DFT results

Calculations on H2O2-induced Zr–N bond breaking without O–O dissociation at an oxidized zirconium nitride surface in water (cluster model: Zr(OH)3-NHZr(OH)3) (3 further explicit waters, etchant at 1 mol/L, a path on which the metal first binds the new group) with r2SCAN-D4/SMD//B3LYP-D4 (remark: this method missed its lab check; includes the metal's uptake of water; the metal may hold too few waters; forms with a further bridge, which can be much lower, were left out) yield a ΔG_TS1 relative to the sum of the isolated reactants (Zr–O bond making, T = 25 °C) of -122.0 kJ mol⁻¹ and a free energy of the hydrogen-transfer transition state TS2 with respect to the isolated reactants at 25 °C of -130.1 kJ mol⁻¹. With B3LYP-D4/C-PCM, we obtain for the aqueous cleavage of the Si-N bond of Si(OH)3-N(CH3)SiH3 (a cluster model of SiCN) by water (3 further explicit waters, in pure water, associative path) (remark: this method missed its lab check; ωB97M-V's Si-N barriers are far below those from measured etch rates) a ΔG(lower → upper point) at T = 25 °C using the barrier-determining pair from ωB97M-V of 82.2 kJ mol⁻¹.